Simulation summary

With RPBE//rev-vdW-DF2, we obtain for AlH3(N(CH3)3) adsorbed on Al-terminated θ-CuAl2(001) precovered with 6.2 I per nm² (cell cross-section 1.46 nm^2) (remark: the same calculation in rev-vdW-DF2 missed its lab check on clean surfaces; the layer rearranges into a higher form than its reference, and a lower one may exist) an adsorption energy (negative if bound) of 0.43 eV and a change in adsorption energy from the clean surface (positive if weaker) of 1.47 eV.

Calculations on the protonolysis reaction Ti(OH)<sub>3</sub>Cl(g) + H<sub>2</sub>O(g) → Ti(OH)<sub>4</sub>(g) + HCl(g) with ωB97X-D3(BJ) yield an activation entropy at 298 K and 1 bar (from separated reactants, singlet path) of -153.6 J/(mol K) and a zero-point contribution to the activation enthalpy (from separated reactants, singlet path) of -2.7 kJ/mol.

With PBEsol on HSE06 geometries, we obtain for an oxygen interstitial adjacent to silicon at the lanthanum position (O<sub>i</sub>–Si<sub>La</sub>) in hexagonal La<sub>2</sub>O<sub>3</sub> (P-3m1) (charge +2, spin 1/2, about Cs symmetry, nucleus: La with 7 O at 2.31 to 2.73 Å, 3.3 Å from the atom with the most spin, mean of 2 alike) a net spin on the atom (in its Voronoi cell) of 0.003 electrons.

With PBEsol, we obtain for the band of the Si-O stretch of O bonded to Hf and Si (the lower in wavenumber of 2 such; one mode per cell) at the reacting site after the step (O)2Hf(NEtMe)2* + H2O → (O)2Hf(NEtMe)(OH)* + HNEtMe (earlier: Hf(NEtMe)4 binds at O-H and loses NEtMe as HNEtMe, then the grafted group loses NEtMe as HNEtMe to another O-H) on amorphous SiO<sub>2</sub> surface with 4.1 OH groups per nm² (supercell cross-section 1.5 nm²) (remark: not checked against measurements; one small patch, and a learned potential made the glass; the product may have lower forms; rough, from few k-points) an infrared intensity (per cell, summed over both in-plane directions) of 1200 km/mol.

With LAK on r2SCAN geometries, we obtain for an O atom (bonded to 3 Ga and 1 Zn; 3.36 Å from the defect) at interstitial H (charge -1; as H on metal; nearest metals Ga at 1.6 Å, Zn at 1.8 Å, Ga at 3.0 Å, Ga at 3.1 Å and Ga at 3.2 Å) in amorphous Ga-Zn oxide (Ga:Zn = 2:1) (remark: such values missed their lab check; a learned potential made the glass; usually not the lowest form at this charge; includes a lasting rearrangement of the glass) a quadrupole coupling C_Q of ¹⁷O of -3.01 MHz.

With HSE06, we obtain for molybdenum at the gallium position (Mo<sub>Ga</sub>) in β-Ga<sub>2</sub>O<sub>3</sub> (6-fold O-coordinated Ga site, mean distance 2.00 Å, total magnetic moment 0 μB for q = +3 and 1 μB for q = +2, metastable configuration for q = +3) a mass-weighted displacement ΔQ between the charge states (+3/+2) of 2.60 amu^½ Å and a largest displacement of an atom between the charge states (+3/+2) of 0.13 Å.

With PBEsol ΔSCF on r2SCAN+rVV10 geometries, we obtain for a C atom (in C6H5CoO; bonded to H, 2 C and Co; one of 5 alike) of the adsorbed product of the step CoCp(CO)2 → Co(C5H5)(CO)* + CO* on uncovered (111) face of aluminum (surface concentration Γ = 0.91 nm⁻²) (remark: not checked against measurements; the product may have lower forms; a charge-transfer final state, so the main line may lie higher) a core-level C 1s binding-energy shift (relative to C bonded to H, 2 C and Co in gaseous CoCp(CO)2, after adding the adsorbate-free surface's work function) of -1.90 eV.

Calculations on interstitial palladium (Pd<sub>i</sub>) in ZrN (Fm-3m) with r2SCAN (remark: not checked against measurements; it pushes an atom of N off its site) yield a solution energy (against bulk Pd) of 8.16 eV.

With optB88-vdW//rev-vdW-DF2, we obtain for the reaction Ta((CH3)3CN)(N(CH3)2)3(NH2)* + H* → Ta((CH3)3CN)(N(CH3)2)2(NH2)* + HN(CH3)2* on N-terminated ε-TaN(10-11) (remark: this method puts whole depositions too far uphill) a reaction energy (each species adsorbed separately) of -1.14 eV.

Calculations on interstitial helium (He<sub>i</sub>) diffusion in Ta<sub>2</sub>N (P-31m) (at the top of the highest barrier on the 3D diffusion pathway, 4 Ta and 3 N neighboring He) with r2SCAN yield a vibrational energy ħω of He in the fixed host (lower of two modes across the path) of 80 meV and a vibrational energy ħω of He in the fixed host (higher of two modes across the path) of 102 meV.

With PBEsol, we obtain for gold as a solute on the (110) face of Mo (Im-3m) (one terrace-adsorbed Au atom per 8.1 Å of ledge, on an unreconstructed vicinal (5 4 -1) face with ledges along [1-11] and terraces 11.5 Å across) a height above the unrelaxed terrace of 1.99 Å and a shortest Au-Mo distance of 2.65 Å.

With rev-vdW-DF2//r2SCAN+rVV10, we obtain for the etch reaction AlF3(s) + 2 Hacnac(g) → AlF(acnac)2(g) + 2 HF(g) (acnac = 4-iminopent-2-en-2-olate) of bulk AlF3 (R-3c) (remark: only r2SCAN+rVV10 has a lab check's verdict) an overall reaction energy per atom removed of 2.14 eV.

Calculations on the metathesis reaction WH(CH<sub>3</sub>)<sub>5</sub> + SiH<sub>4</sub> → WH<sub>2</sub>(CH<sub>3</sub>)<sub>4</sub> + SiH<sub>3</sub>CH<sub>3</sub> in the gas phase with PBE0-D3(BJ)//ωB97X-D3(BJ) (remark: not checked against measurements) yield a reaction enthalpy at 298 K of -52.1 kJ/mol.

Calculations on zinc at the gallium position adjacent to silicon at the arsenic position (Zn<sub>Ga</sub>–Si<sub>As</sub>) in GaAs (charge -1, spin 1/2, about C3v symmetry, nucleus: Ga with 4 As at 2.45 to 2.46 Å, 6.18 Å from the atom with the most spin, mean of 3 alike) with HSE06 (remark: the isotropic part lacks core polarization) yield an isotropic ⁶⁹Ga hyperfine coupling a of 27.9 MHz and an axial ⁶⁹Ga hyperfine coupling b (A∥ = a + 2b) of 5.18 MHz.

Calculations on a Zn atom (bonded to 3 O; to 4 O without the defect; 1.68 Å from the defect) at an O vacancy (charge 0; the missing O was bonded to 4 Zn; nearest metals Zn at 1.6 Å, Zn at 1.7 Å, Zn at 1.7 Å, Zn at 2.0 Å and Zn at 3.1 Å) in amorphous Ga-Zn-O with Ga:Zn = 1:5 with LAK on r2SCAN geometries (remark: such values missed their lab check; a learned potential made the glass; the sign means little, as η is near 1) yield a quadrupole coupling C_Q of ⁶⁷Zn of 16.8 MHz.

Calculations on Re at the coincidence interface of Cu(111) with Ti-terminated TiN(111) (substituting on the most compressed Cu site, one solute atom per 0.66 nm², matched at 4:3 surface cells, rotated by 30°, TiN strained by -2.4% and -2.4%) with r2SCAN (remark: not checked against measurements; an idealized interface, with no sites tried inside the TiN) yield a segregation energy from a substitutional site in bulk Cu (negative if bound) of -0.20 eV.

With PBEsol, we obtain for diffusive transport of fluorine along the Rh(111)/TiN(111) coincidence interface (TiN terminated by N) (16:13 lattice match, 13.9° rotation, strains of -0.4% and -0.4% in TiN) (remark: the same calculation in r2SCAN missed its lab check; an idealized interface; metastable, as the host can rebuild around the defect; some host atoms leave their sites in the lowest form) an activation energy in the easiest direction minus the bulk's of -0.23 eV and an activation energy in the easiest direction minus the bulk's, plus the segregation energy of -1.86 eV.

Calculations on the reaction O-H* + B(OEt)3 → O-B(OEt)2* + EtOH (first ligand exchange) on hydroxylated α-Al<sub>2</sub>O<sub>3</sub> (0001) with a bridging OH density of 15.3 nm⁻² (slab area 1.37 nm² per cell) with r2SCAN+rVV10 yield a highest occupied level of the slab (after the step, with any gaseous product gone, relative to vacuum) of -5.19 eV, a lowest unoccupied level of the slab (after the step, with any gaseous product gone, relative to vacuum) of -0.38 eV and a change in the cell's outward dipole (after the step, with any gaseous product gone, from the surface before the step) of 0.28 e Å.

With ωB97X-D3(BJ), we obtain for the oxidative addition reaction IrH(PF<sub>3</sub>)<sub>3</sub> + CH<sub>4</sub> → IrH<sub>2</sub>(CH<sub>3</sub>)(PF<sub>3</sub>)<sub>3</sub> in the gas phase an activation entropy at 298 K and 1 bar (from separated reactants, singlet path) of -147.3 J/(mol K) and a zero-point contribution to the activation enthalpy (from separated reactants, singlet path) of 0.8 kJ/mol.

Calculations on interstitial hydrogen adjacent to phosphorus at the silicon position (H<sub>i</sub>–P<sub>Si</sub>) in zircon-type ZrSiO<sub>4</sub> (charge 0, atom: P with 1 H at 1.39 Å and 4 O at 1.61 to 1.67 Å, part of the defect) with PBEsol ΔSCF on r2SCAN geometries (remark: such values missed their lab check, which had only other elements) yield a core-level P 2p binding-energy shift (relative to P on Si's site at charge +1) of -1.31 eV.

With RPBE//r2SCAN+rVV10, we obtain for the etch step *RuF3 + *F → RuF4(g) (the Ru is an adatom, and takes F from the terrace) on RuAl(110) with 4.0 fluorine atoms per square nanometre on the terrace (1.00 nm^2 surface supercell) (remark: not checked against measurements; its electronic state is in doubt; r2SCAN+rVV10's magnetism here may be an artefact) an activation barrier of 1.14 eV and a reverse barrier (from an intermediate) of 0.10 eV.

Calculations on the reaction Hf-O + H2S → Hf-SH + H-O of one molecule with one Hf-O bond in a-HfSiO<sub>4</sub> (one bond selected for low E<sub>TS</sub>, r = 2.09 Å, CN(attacked Hf) = 6 O, CN(leaving O) = 3 Hf, θ(Hf–O–Hf) = 97° and 151° relative to the bond) with r2SCAN+rVV10 (remark: a learned potential made the glass; other bonds change too; the attacked bond doesn't fully break) yield a zero-point correction to the transition-state energy (relative to the free gas and the empty glass) of 0.01 eV and a zero-point correction to the reaction energy (from the free gas and the empty glass) of 0.14 eV.

Calculations on H_i near the o-Hf<sub>0.5</sub>Zr<sub>0.5</sub>O<sub>2</sub>(100)/a-Al<sub>2</sub>O<sub>3</sub> interface (on the a-Al<sub>2</sub>O<sub>3</sub> side, 2.1 Å from interface 2, bonds: 1 O at charge +1, 1 Al at charge -1) with HSE06 (remark: one site in one model; this method missed its lab check; includes rebonding) yield a mass-weighted displacement ΔQ between the charge states (+1/-1) of 8.9 amu^½ Å.

With r2SCAN, we obtain for phosphorus at the selenium position (P<sub>Se</sub>) in 2H-WSe<sub>2</sub> (2H phase, experimental lattice constants, charge state 0, C_3v symmetry) a mean distance from P to 3 W neighbours (for the defect's P) of 2.401 Å and a net spin moment of 1 μB.

Calculations on one Ca atom on suspended single-layer 1H-WS<sub>2</sub> with one O substituting for S on the upper side with HSE06+rVV10 on r2SCAN+rVV10 geometries (remark: not checked against measurements; assumes that the spin changes freely) yield a barrier to pass through the sheet from where it lands (from above) of 7.03 eV and a barrier to pass through the sheet from where it lands (from below) of 6.28 eV.

With LDA, we obtain for a bilayer of GaSe-type Ga2SSe (Se-Ga-Ga-S from the bottom) on SnS2 sliding from AbC AccA to AbC BaaB stacking (bottom-up stacking notation, uppercase anions, strained into a commensurate 1×1 cell) (remark: not checked against measurements) a peak interlayer shear stress (out of AbC AccA stacking) of 415 MPa.

With B3LYP-D4/C-PCM, we obtain for the intermediate in the aqueous cleavage of the Si-C bond of Si(OH)3-CF3 (a cluster model of a low-k film, as made or after a plasma) by HF (3 further explicit waters, etchant at 1 mol/L, associative path; at this point: adduct) a Si-C distance (bond to the leaving group) of 1.999 Å, a Si-F distance (new bond) of 1.720 Å and an angle between the new bond and the bond to the leaving group of 179 degrees.

Calculations on P at a vacancy trap site in Pt (Fm-3m) (P coordinated by 8 Pt) with RPBE on rescaled r2SCAN geometries (remark: not checked against measurements; run without spin, though r2SCAN would give the crystal moments) yield a binding energy of interstitial P to the vacancy (positive if they attract, without zero-point energy) of 1.00 eV and a binding energy of interstitial P to the vacancy (positive if they attract, with zero-point energy from r2SCAN) of 1.04 eV.

With r2SCAN, we obtain for interstitial O near the interfaces of the Si(001)/SiO<sub>2</sub>/HfO<sub>2</sub> stack (Δz = 0.8 Å into Si from interface 1 (top (001) face, Si against SiO<sub>2</sub>), 2 Si bonded in the 0 state, 2 Si in the -2 state) (remark: one site in one model; shallow levels aren't counted; the defect moves or rebonds away from this site; its depth differs with its charge) a stable charge with the Fermi level at the VBM of Si of 0.00 e and a stable charge with the Fermi level at the CBM of Si of -2 e.

With HSE06 on r2SCAN geometries, we obtain for an O atom (bonded to 4 Zn; 3.55 Å from the defect) at an O vacancy (charge +2; the missing O was bonded to 1 In and 3 Zn; nearest metals Zn at 2.4 Å, Zn at 2.5 Å, Zn at 2.7 Å, Zn at 3.1 Å and In at 3.1 Å) in amorphous In-Zn-O with In:Zn = 1:5 (remark: such values missed their lab check; a learned potential made the glass; includes a lasting rearrangement of the glass) a quadrupole coupling C_Q of ¹⁷O of 1.71 MHz.

With HSE06 on r2SCAN geometries, we obtain for an O atom (bonded to 4 Zn at 1.93 to 2.03 Å) in amorphous In-Zn-O with In:Zn = 1:2 (defect-free, melt-quenched sample 7) (remark: such values missed their lab check; a learned potential made the glass) a quadrupole coupling C_Q of ¹⁷O of -2.78 MHz.

With r2SCAN+rVV10, we obtain for the reaction Si-OH + HBr → Si-Br + H2O of one molecule with one Si-OH bond in OH-containing amorphous SiO<sub>2</sub> (OH/Si molar ratio 1/6, cell composition Si<sub>36</sub>O<sub>75</sub>H<sub>6</sub>) (one representative site: d(Si–O) = 1.61 Å, ∠Si–O–H = 120°, attacked Si neighbors 4 O, leaving O neighbors 1 H + 1 Si) (remark: not checked against measurements; the glass is a bond-switching model) an energy of the molecule beside the bond before it reacts (relative to the free gas and the empty glass) of 0.79 eV.